| formula | symmetry | case | functional | result |
|---|---|---|---|---|
| Ag3Sb | Pmmn | (100) surface, 9.8 Å film | PBE | average nearest-neighbor distance 2.943 angstrom; z_max − z_min of the slab's atomic positions 7.397 angstrom; minimum distance between any two atoms 2.917 angstrom |
| MgGeO3 | C2/m | (100) surface, 5.3 Å film | PBEsol | average nearest-neighbor distance 1.862 angstrom; z_max − z_min of the slab's atomic positions 3.998 angstrom; minimum distance between any two atoms 1.755 angstrom |
| (10-10)-oriented wurtzite AlN surface | P6₃mc | 8.1 Å film | PBEsol | average nearest-neighbor distance 1.829 angstrom; z_max − z_min of the slab's atomic positions 6.231 angstrom; minimum distance between any two atoms 1.775 angstrom |
| (11-20)-oriented delafossite CuGaO₂ surface | R-3m | 4.5 Å film | r2SCAN | average nearest-neighbor distance 1.837 angstrom; z_max − z_min of the slab's atomic positions 2.995 angstrom; minimum distance between any two atoms 1.811 angstrom |
| Mo₃Te₅Se | - | two-dimensional crystal | PBE | average nearest-neighbor distance 2.653 angstrom; separation of the outermost nuclei along the surface normal 3.699 angstrom; lattice parameter a 6.084 angstrom; average distance d_avg from Te to the 3 nearest atoms 2.735 angstrom; average distance d_avg from Se to the 3 nearest atoms 2.549 angstrom |
| CdHg2S3 | P3m1 | (11-20) surface, 6.2 Å film | PBEsol | average nearest-neighbor distance 2.480 angstrom; z_max − z_min of the slab's atomic positions 4.480 angstrom; minimum distance between any two atoms 2.452 angstrom |
| (11-20)-oriented ordered AlP₀.₅As₀.₅ surface | R3m | 5.9 Å film | PBEsol | average nearest-neighbor distance 2.372 angstrom; z_max − z_min of the slab's atomic positions 4.494 angstrom; minimum distance between any two atoms 2.326 angstrom |
| (11-20)-oriented ilmenite-type MgSnO₃ surface | R-3 | 10.5 Å film | LDA | average nearest-neighbor distance 1.998 angstrom; z_max − z_min of the slab's atomic positions 9.915 angstrom; minimum distance between any two atoms 1.899 angstrom |
| (001)-oriented AuSn₂ surface | I4/mmm | 12.9 Å film | PBEsol | average nearest-neighbor distance 2.971 angstrom; z_max − z_min of the slab's atomic positions 10.25 angstrom; minimum distance between any two atoms 2.955 angstrom |
| (001)-oriented orthorhombic TiNiSi surface | - | 10.5 Å film | PBE | average nearest-neighbor distance 2.398 angstrom; z_max − z_min of the slab's atomic positions 9.268 angstrom; minimum distance between any two atoms 2.274 angstrom |
| (11-20)-oriented InGaS₃ surface | R3c | 9.7 Å film | PBE | average nearest-neighbor distance 2.353 angstrom; z_max − z_min of the slab's atomic positions 9.528 angstrom; minimum distance between any two atoms 2.252 angstrom |
| (110)-oriented Si₂CGe surface | Pmn2₁ | 9.2 Å film | PBEsol | average nearest-neighbor distance 2.006 angstrom; z_max − z_min of the slab's atomic positions 7.741 angstrom; minimum distance between any two atoms 1.771 angstrom |
| PdSeS | Pca21 | (100) surface, 8.5 Å film | PBEsol | average nearest-neighbor distance 2.278 angstrom; z_max − z_min of the slab's atomic positions 6.834 angstrom; minimum distance between any two atoms 2.219 angstrom |
| (001)-oriented face-centered cubic Ag surface | - | 10.1 Å film | PBEsol | average nearest-neighbor distance 2.840 angstrom; z_max − z_min of the slab's atomic positions 8.036 angstrom; minimum distance between any two atoms 2.833 angstrom |
| LaI₃ | R-3 | two-dimensional crystal, 1 layer | r2SCAN+D3(BJ) | average nearest-neighbor distance 3.176 angstrom; separation of the outermost nuclei along the surface normal 3.635 angstrom; lattice parameter a 7.995 angstrom |
| 2H-VS₂ | - | two-dimensional crystal, 2 layers | PBE+D3(BJ) | average nearest-neighbor distance 2.349 angstrom; separation of the outermost nuclei along the surface normal 8.857 angstrom; mean interlayer spacing ⟨d⟩ 5.862 angstrom |